Simulation summary

CoNi₅Pt₂ (space group C2/m) / r²SCAN + spin-orbit coupling / local orbital moment on Co with [1 0 0.23] as the spin quantisation axis: 0.083 μ_B / local orbital moment on Co with [−0.41 0 1] as the spin quantisation axis: 0.067 μ_B
ScMgIrPd (space group P4mm), 193Ir Mössbauer spectrum / DFT (r2SCAN) / quadrupole splitting ΔEQ of Ir: -0.51 mm/s / Vzz(Ir): -3.32 ×10²¹ V/m² / asymmetry parameter η of the Ir EFG tensor: 0.00
KZr2(PO4)3 (space group R-3c), at 300 K / DFT (r2SCAN) / single-grain lattice thermal conductivity κl (a axis, 100 nm grain): 1.5 W/m·K / lattice thermal conductivity along the b axis within a single 100 nm grain: 1.5 W/m·K / lattice contribution to the thermal conductivity along c within one grain of size 100 nm: 1.3 W/m·K
rhombohedral antimony selenide, valence-band holes / r²SCAN + spin-orbit coupling (remark: The undoped crystal's own electrons and holes change the coefficient by 10 μV/K or more up to 10¹⁸ per cm³ at 300 K, up to 10¹⁹ at 600 K and up to 10²⁰ at 900 K, and the second set's often at heavier doping and lower temperature too. Those values hang on the gap, and on giving electrons and holes the same relaxation time. r2SCAN usually makes a gap too narrow. HSE06 gives these bands a gap of 0.19 eV) / peak τ-scaled power factor σS²/τ at 300 K under the constraint abs(S) ≥ 100 μV K⁻¹: 23 ×10¹⁰ W/(m K² s)
Ni₁₂CuZn₃ (space group P4/mmm) / r²SCAN + spin-orbit coupling / MAE per unit volume: 0.30 MJ/m³ / magnetic anisotropy ΔE: 0.027 meV per magnetic atom / anisotropy field: 1.8 T / κ (magnetic hardness): 1.51 / BH_max limit: 32 kJ/m³
CsTlRuCl₆ (space group P312) / r²SCAN+rVV10 shifted to the HSE06 gap / direct absorption coefficient at 589 nm: 16 per μm / ideal PCE at 0.5 μm absorber thickness (direct transitions only): 12.8 %
MnAu2Zn2 (space group C2/m), 197Au Mössbauer spectrum / DFT (r2SCAN) / quadrupole splitting ΔEQ of Au: 0.81 mm/s / Vzz(Au): 7.07 ×10²¹ V/m² / asymmetry parameter η of the Au EFG tensor: 0.74
MnAl₂ (space group P4/mmm) / r²SCAN + spin-orbit coupling / MAE per unit volume: -0.13 MJ/m³ / magnetic anisotropy ΔE: -0.040 meV per magnetic atom
CrPd₄Au (space group Pmmm) / r²SCAN + spin-orbit coupling / chromium orbital moment m_orb for S ∥ a: 0.037 μ_B / Cr orbital magnetic moment (spin quantization axis along b): 0.019 μ_B
I4̄2d CdGeAs₂(101)/I4̄2d AgAlSe₂(101) interface, fit 2 / r²SCAN+rVV10 / potential step due to the interface dipole: -0.58 eV
ScPtIn4 (space group Cmcm) / DFT (r2SCAN) / Vzz(Pt): 7.05 ×10²¹ V/m² / asymmetry parameter η of the Pt EFG tensor: 0.06
Ti₄Fe₃Cu (space group P4/mmm) / r²SCAN + spin-orbit coupling / magnetic anisotropy ΔE: -0.053 meV per magnetic atom / spin part of the magnetisation: 0.06 T